When Sr4Ga3Sn (Pmm2) is calculated with r2SCAN, the net spin magnetisation including spin-orbit coupling is 0.52 μB per formula unit. We ran r2SCAN on Ba4RhSb (C2/c) and found that its net spin magnetisation including spin-orbit coupling is 0.31 μB per formula unit. We ran r²SCAN+rVV10 on Fr2Cu2Cl5 (Imma) and found that its net spin magnetisation including spin-orbit coupling is 0.72 μB per formula unit. When Cs2UTa3O12 (R-3m) is calculated with r2SCAN, the net spin magnetisation including spin-orbit coupling is 0.53 μB per formula unit. We ran r2SCAN on V7Sn (I4/mmm) and found that its net spin magnetisation including spin-orbit coupling is 0.58 μB per formula unit. When Ba6PdPt (P-31c) is calculated with r2SCAN, the net spin magnetisation including spin-orbit coupling is 0.47 μB per formula unit. When Rh3Pt5 (P4/mmm) is calculated with r2SCAN, the net spin magnetisation including spin-orbit coupling is 1.51 μB per formula unit. When Ca3La3Sn4 (Amm2) is calculated with r2SCAN, the net spin magnetisation including spin-orbit coupling is 1.13 μB per formula unit. We ran r2SCAN on Ni9ZnSb2 (P4/mmm) and found that its net spin magnetisation including spin-orbit coupling is 0.97 μB per formula unit. When Y5Sn2Bi2 (Cmce) is calculated with r²SCAN+rVV10, the net spin magnetisation including spin-orbit coupling is 0.99 μB per formula unit. We ran r2SCAN on Sc4RhIr (C2/c) and found that its net spin magnetisation including spin-orbit coupling is 0.41 μB per formula unit. We ran r2SCAN on Pd3AgAu (C2/m) and found that its net spin magnetisation including spin-orbit coupling is 0.00 μB per formula unit. We ran r2SCAN on Sc5MgBi3 (P6_3/mcm) and found that its net spin magnetisation including spin-orbit coupling is 4.10 μB per formula unit. We ran r2SCAN on Am2O2At (C2/m) and found that its net spin magnetisation including spin-orbit coupling is 12.70 μB per formula unit. We ran r²SCAN+rVV10 on CsRb2Pa3S8 (Cm) and found that its net spin magnetisation including spin-orbit coupling is 0.23 μB per formula unit. When CoIr (Cm) is calculated with r2SCAN, the net spin magnetisation including spin-orbit coupling is 2.36 μB per formula unit.